DFT results

crystal  space group  case  functional  remark  surface energy γ [J/m²]
Y₂Au₆Cd(114) surface  I4/mmm  -  r2SCAN  -  1.0
Sr₆La₃Ga₂GeV₆O₂₇(0001) surface  P-31m  -  r2SCAN  -  0.9
LiGe₂Br₅(010) surface  Imm2  -  r2SCAN+rVV10  -  0.1
ScZrN₂(110) surface  P4/mmm  -  r2SCAN  -  1.5
CsInSb₄(001) surface  Pnma  -  r2SCAN+rVV10  -  0.5
Al2GeTe  I-42d  (110) surface  r2SCAN+rVV10  -  0.8
TlYSe₂(0001) surface  R-3m  another cut  r2SCAN+rVV10  may be polar  0.8
Ag2ZnSiS4  Pc  (032) surface  r2SCAN  perhaps lowered by a distortion  0.4
Tl₃BiO₃(211) surface  P2₁3  -  r2SCAN  perhaps lowered by a distortion  0.2
LiAu₂Sn(111) surface  Fm-3m  -  r2SCAN  -  0.6
Fe2GeS4  P-42m  (100) surface  r2SCAN  -  0.5
ordered Hf₀.₇₅Ti₀.₂₅O₂(105) surface  I-42m  -  r2SCAN  -  1.5
Zr₆ON₂(111) surface  Pnnm  -  r2SCAN  -  2.0
YBeC₅(101) surface  Amm2  -  r2SCAN  -  1.4
LiTl2CoF6  Fm-3m  (110) surface  r2SCAN  -  0.3
Hf₃TiNi₄Ge₄(102) surface  I-42m  no spin  r2SCAN  -  2.4
Cu₅Al₉TiS₂₀(112) surface  C2/m  -  r2SCAN  -  0.6
AgSi₂SbAs₂(100) surface  Cmc2₁  -  r2SCAN+rVV10  -  0.5
ZnSc₈Hf₆N₁₅(133) surface  C2/m  -  r2SCAN  -  1.5
ordered In₀.₈₇₅Al₀.₁₂₅P(100) surface  F-43m  -  r2SCAN+rVV10  -  1.1
WC-type CrC  P-6m2  (21-31) surface, no spin  r2SCAN  -  3.5
Zr4Ni4GaGe2As  I-42m  (105) surface, no spin  r2SCAN  may be polar  2.2
(ClF₄)(BF₄)  Amm2  (011) surface plane  r2SCAN+rVV10  perhaps lowered by a distortion  0.3
Cr4CN3  P-6m2  (20-21) surface  r2SCAN  -  2.1